Calculated properties

When the point defect Ge<sub>Al</sub> (next to 6 Al, 2 Cu, 2 Mo and 2 Ta) in TaMoCuAl<sub>5</sub> (space group P4/mmm) (1 in 20) is calculated with revTPSS, the average DOS within approximately ±0.4 eV of the Fermi level is 0.306 states/eV per atom. When RhCo<sub>2</sub>(10-10) surface (space group P-3m1) (4.5 Å film) is calculated with PBE, the workfunction is 4.72 eV. We ran PBEsol on a neutral B vacancy in Co23B6 (space group Fm-3m) (29-atom cell) and found that its average DOS within approximately ±0.4 eV of the Fermi level is 1.132 states/eV per atom, its spin polarization near E<sub>F</sub> is -56.33 %, its total magnetic moment per cell is 29.26 Bohr magnetons and its maximum site-projected spin moment is 1.872 Bohr magnetons. We ran PBEsol on a (100) slab of CoNiCu (about 12 Å thick ({0001} on the underlying hexagonal axes), with Ru for the outermost Co) and found that its average DOS within approximately ±0.2 eV of the Fermi level is 1.010 states/eV per atom, its spin polarization near E<sub>F</sub> is -43.08 % and its maximum site-projected spin moment is 1.669 Bohr magnetons. When a 2D slab of VPBr (space group P3m1) (3 layers) is calculated with LDA, the net magnetization is 0.34 μB per atom. When hcp yttrium(10-11) surface (10.9 Å film) is calculated with r²SCAN (remark: doubtful: it includes the strain energy of another functional's geometry), the surface energy per unit area is 1.07 J m⁻². When the point defect In<sub>Ge</sub> in zinc metagermanate ilmenite (1 in 8) is calculated with MACE-MPA-0 (machine-learned potential), the ΔE<sub>sub</sub> is 1.76 eV. When the point defect Ge<sub>Si</sub> in ThTc<sub>2</sub>Si<sub>2</sub> (space group I4/mmm) (under +1.6% of biaxial strain in the (001) plane (on the ordered crystal's own axes), 1 in 10) is calculated with PBEsol, the lattice constant a is 4.259 Å, the lattice parameter c is 9.684 Å, the ⟨d⟩ from the doped site to its 5 NNs is 2.493 Å and the atomic volume change ΔΩ/Ω<sub>0</sub> is 0.515 %.